Calculated properties

* Pb$_2$Mg$_4$Se$_5$S (C2/m): PBE0+SOC energy of mixing ΔE$_{mix}$ (reference states: Mg$_2$PbS$_3$ and Mg$_2$PbSe$_3$, both in space group P-3m1) 2.137 meV atom⁻¹
* BiAgBa (P6$_3$/mmc): DFT (PBEsol) (remark: without LO-TO splitting) highest phonon wavenumber at q = 0 (without LO–TO splitting) 130 1/cm
* TiY$_3$O (Pm-3m): LAK average DOS within approximately ±0.2 eV of the Fermi level 0.758 states/eV per atom, near-E$_F$ spin polarization -30.12 %, maximum local spin moment 1.500 μ_B
* PbBeSb$_2$ (I-42d), biaxially strained by +2% in the (100) plane: AM05 V/N 30 Å^3/atom
* BVO$_4$ (I4$_1$/amd): r2SCAN meta-GGA (remark: doubtful) phonon thermal conductivity along the c-axis at 300 K 44.69 W/(m K)
* AlB$_2$N$_2$P (I-4m2): r2SCAN meta-GGA (remark: doubtful: two programs disagree under PBEsol) phonon thermal conductivity along the c-axis at 300 K 26.46 W/(m K)
* BeMgPH (P3m1): PET-OMAD-S (machine-learned potential) single-crystal elastic constant C44 32.07 GPa, Hill-averaged Poisson ratio 0.213, longitudinal sound speed in the polycrystalline material 7.584 km s⁻¹, aggregate shear-wave velocity V$_S$ 4.581 km s⁻¹, Debye characteristic temperature from elastic data 663.2 K
* LiHS (Ama2), with the lattice vectors of LiHSe: DFT-LDA min. optical phonon freq. at Γ (imag. as negative) 122.5 1/cm, average high-frequency dielectric constant 3.174, direction-averaged n(0) 1.782
* Zn$_4$HgSe$_4$Te (Imm2): r2SCAN meta-GGA theoretical density 6.001 g/cc, average nearest-neighbor distance ⟨d$_{NN}$⟩ 2.504 Å, a 4.121 Å, b lattice parameter 4.139 Å, lattice constant c 29.38 Å, average distance from the Hg site to its 4 nearest neighbors 2.727 Å
* Al3As2P (P3m1): HSE06 hybrid DFT calculated minimum direct energy gap 3.047 eV
* ScCsGeBr$_6$ (P312): r2SCAN meta-GGA a 7.073 Å, lattice constant c 8.181 Å, theoretical density 3.419 g/cc, average nearest-neighbor distance ⟨d$_{NN}$⟩ 2.784 Å, minimum first-shell distance around Br 2.661 Å, longest Br bond length in the first coordination shell 2.798 Å
* Al$_2$BiSbO$_8$ (Immm): TPSS calculated minimum direct energy gap 0.678 eV
* Co3In2B2 (Cmmm): r2SCAN meta-GGA net magnetic moment μ 0.4 μB per atom
* ZrNiO$_3$ (R-3), biaxially strained by +1.5% in the (10-10) plane: PBEsol+SOC maximum local spin moment 1.551 μ_B, magnitude of the largest atomic orbital magnetic moment 0.161 μ_B
* Co$_2$RuScC (P4/mmm), (001)-plane biaxial strain: +2%, cell clamped out of plane: HSE06 hybrid DFT calculated band-gap energy 0.0 eV
* AgNiIr$_{10}$ (I4/mmm): r²SCAN+rVV10 average DOS within approximately ±0.4 eV of the Fermi level 0.954 states/eV per atom